Q: What does r2SCAN meta-GGA give for the Hf3Sn2 (1 1 1) surface (P4/mbm)?
A: The surface energy per unit area is 1.5 J/m^2.

Task: estimate the r2SCAN meta-GGA result for the (101) surface of MgZr4N5 (C2/m).
Answer: surface energy per unit area 1.5 J/m^2

Q: What does r2SCAN meta-GGA give for the Eu3HgO (2 1 1) surface (Pm-3m)?
A: The surface energy per unit area is 0.7 J/m^2.

Q: What does r2SCAN meta-GGA give for the KTaO3 (2 1 0) surface (Pm-3m)?
A: The surface energy per unit area is 1.2 J/m^2.

Task: estimate the r2SCAN meta-GGA result for the Y3Pd2 (0001) surface (R-3).
Answer: surface energy per unit area 1.1 J/m^2

Task: estimate the r2SCAN meta-GGA result for the pyrite-type PdSb2 (2 1 0) surface.
Answer: surface energy per unit area 0.8 J/m^2

Q: What does r2SCAN+rVV10 give for the half-Heusler ZrNiBi (1 1 0) surface (no spin)?
A: The surface energy per unit area is 1.1 J/m^2.

Q: What does r2SCAN+rVV10 give for the (1-11) surface of Cs8Cu16ZrV7Se32 (P1)?
A: The surface energy per unit area is 0.2 J/m^2.

Task: estimate the r2SCAN meta-GGA result for the Ti2Mn3Ge (0001) surface (P6_3/mmc).
Answer: surface energy per unit area 2.2 J/m^2

Q: What does r2SCAN+rVV10 give for the SrAl4O7 (1 1 1) surface (C2/c)?
A: The surface energy per unit area is 1.4 J/m^2.

Q: What does r2SCAN meta-GGA give for the InF3 (0 0 1) surface (C2/m)?
A: The surface energy per unit area is 0.1 J/m^2.

Q: What does r2SCAN meta-GGA give for the Ba2DyBiO6 (3 1 1) surface (Fm-3m)?
A: The surface energy per unit area is 1.1 J/m^2.

Q: What does r2SCAN meta-GGA give for the HfZr2N2 (1 0 1) surface (C2/m)?
A: The surface energy per unit area is 1.8 J/m^2.

Task: estimate the r2SCAN meta-GGA result for the (110) surface of HfCu2 (I4/mmm).
Answer: surface energy per unit area 1.6 J/m^2

Task: estimate the r2SCAN meta-GGA result for the Nb2Fe3Al (10-13) surface (P6_3/mmc).
Answer: surface energy per unit area 2.6 J/m^2

Q: What does DFT (PBEsol) give for the Tc5Si3 (1 0 1) surface (I4/mcm)?
A: The surface energy per unit area is 2.3 J/m^2.

Task: estimate the r2SCAN+rVV10 result for the KLuO2 (10-14) surface (R-3m).
Answer: surface energy per unit area 0.9 J/m^2

Task: estimate the r2SCAN meta-GGA result for the Ba2Hf7O16 (12-35) surface (R-3) (remark: perhaps lowered by a distortion).
Answer: surface energy per unit area 1.1 J/m^2

Task: estimate the r2SCAN meta-GGA result for the ordered Zr1.5Ti0.5Cu (1 0 0) surface (Fd-3m).
Answer: surface energy per unit area 1.8 J/m^2

Q: What does r2SCAN meta-GGA give for the RbLi6TaO6 (10-11) surface (R-3m)?
A: The surface energy per unit area is 0.6 J/m^2.

Q: What does r2SCAN meta-GGA give for the MgPd8H6 (2 -1 0) surface (P-1)?
A: The surface energy per unit area is 0.9 J/m^2.

Q: What does r2SCAN meta-GGA give for the (1-21) surface of Bi16ZrO19(SO3)7 (P1) (remark: perhaps lowered by a distortion)?
A: The surface energy per unit area is 0.4 J/m^2.

Q: What does r2SCAN meta-GGA give for the T′-La2CuO4 (1 0 2) surface (I4/mmm)?
A: The surface energy per unit area is 1.0 J/m^2.

Task: estimate the r2SCAN meta-GGA result for the Na3Pd (2 1 0) surface (Fm-3m).
Answer: surface energy per unit area 0.3 J/m^2

Q: What does r2SCAN+rVV10 give for the La2GaN3 (0 1 0) surface (C2/c)?
A: The surface energy per unit area is 1.3 J/m^2.

Q: What does r2SCAN+rVV10 give for the AlSbI6 (2 0 -1) surface (P2_1/m)?
A: The surface energy per unit area is 0.1 J/m^2.

Q: What does r2SCAN meta-GGA give for the Ta3V7Si6 (1 1 0) surface (Cm)?
A: The surface energy per unit area is 2.5 J/m^2.

Q: What does r2SCAN meta-GGA give for the BaCuScTe3 (0 1 1) surface (Cmcm)?
A: The surface energy per unit area is 0.4 J/m^2.

Task: estimate the r2SCAN meta-GGA result for the (103) surface of Y2PdAl (P4/mmm) (remark: perhaps lowered by a distortion).
Answer: surface energy per unit area 1.2 J/m^2

Q: What does r2SCAN meta-GGA give for the BeGeAs2 (1 1 2) surface (I-42d) (remark: may be polar)?
A: The surface energy per unit area is 1.1 J/m^2.

Task: estimate the r2SCAN meta-GGA result for the RuRh4 (1 1 0) surface (I4/m).
Answer: surface energy per unit area 2.8 J/m^2

Q: What does r2SCAN meta-GGA give for the Y7RhV8O32 (0 0 1) surface (I-4)?
A: The surface energy per unit area is 0.6 J/m^2.